| Formula | Case | Method | Remark | Result |
|---|---|---|---|---|
| reaction CH3CH2I* → CH3CHI* + H* on Ru(0001) precovered with 2.9 TMM per nm² | 1.02 nm² cell, tmm: trimethylenemethane | optB88-vdW//rev-vdW-DF2 | not checked against measurements | reaction energy (each species adsorbed separately) 0.65 eV |
| the reaction Ir(EtCp)(cod)* → Ir(cod)* + (EtCp)* on Ir(100) | cod: 1,5-cyclooctadiene | RPBE//rev-vdW-DF2 | this method puts whole depositions too far uphill | reaction energy (each species adsorbed separately) -3.39 eV |
| the reaction MoOCl4* → MoOCl3* + Cl* on Mo(110) precovered with 8.0 Cl per nm² | 1.12 nm² cell | r2SCAN+rVV10//rev-vdW-DF2 | this method puts whole depositions too far uphill; the layer rearranges into a higher form than its reference, and a lower one may exist; an adsorbed state may be short-lived | reaction energy (each species adsorbed separately) 0.00 eV |
| reaction HfCp2N* + H* → HfCpN* + CpH* on Hf/N-terminated HfN(100) | - | optB88-vdW//rev-vdW-DF2 | this method puts whole depositions too far uphill; an adsorbate's ring lies on the surface, and has nearly left its metal | reaction energy (each species adsorbed separately) 0.64 eV |
| NH2N* dissociation to NH2* + N* at the (100) surface of rhodium | - | r2SCAN+rVV10//rev-vdW-DF2 | not checked against measurements | reaction energy (each species adsorbed separately) -1.56 eV |
| reaction Ta(N(CH3)2)5(NH3)* → Ta(HN(CH3)2)(N(CH3)2)4(NH2)* on N-terminated ε-TaN(10-11) | - | rev-vdW-DF2 | this method puts whole depositions too far uphill | reaction energy (each species adsorbed separately) -0.97 eV |
| reaction Al(MeCp)I2* → AlI2* + (MeCp)* on Al-terminated D023-ZrAl3(110) | - | RPBE//rev-vdW-DF2 | this method puts whole depositions too far uphill | reaction energy (each species adsorbed separately) -0.37 eV |
| reaction Cu(CH3C(O)CHC(CH2)O)(acac)* → Cu(acac)* + CH3C(O)CHC(CH2)O* on Al/Cu-terminated η2-CuAl(001) (axes b < c < a) | acac: acetylacetonate | rev-vdW-DF2 | this method puts whole depositions too far uphill | reaction energy (each species adsorbed separately) -0.79 eV |
| α-cristobalite SiO2(101) slab with 4.9 single Si–OH groups per square nanometer of surface | reaction O-Ta(NMe2)4* → O-Ta(NMe2)2(NMeCH2)* + HNMe2 (hydrogen transfer between ligands; following O-H* + Ta(NMe2)5 → O-Ta(NMe2)4* + HNMe2; the grafted Ta is bonded to one O of the surface), simulation box cross-sectional area: 1.63 nm2 | HSE06-D3(BJ)//r2SCAN+rVV10 | not checked against measurements | reaction energy (to the separated products) 1.18 eV; reaction energy (to the separated products, at the best site found) 0.97 eV; reaction energy (to the adsorbed products, before desorption) 0.73 eV; desorption energy of the gaseous product 0.46 eV |
| clean (0001)-oriented α-Al2O3 slab | ligand transfer O* + PCl3 → O-PCl2* + Cl*, which hands Cl to a top Al atom (originally bonded to 3 O), periodic surface cell, 1.37 nm² in area | r2SCAN+rVV10 | not checked against measurements | reaction energy (from the separated reactants to the product, at the best site found) -1.99 eV |
| loss of one H atom from adsorbed RuHF4 to the Al/Ru-terminated RuAl(110) surface, leaving RuF4* and H* | - | rev-vdW-DF2 | this method puts whole depositions too far uphill | reaction energy (each species adsorbed separately) -0.72 eV |
| the reaction AlHI* → AlH* + I* on Al-terminated NiAl(100) | - | RPBE//rev-vdW-DF2 | this method puts whole depositions too far uphill | reaction energy (each species adsorbed separately) -0.40 eV |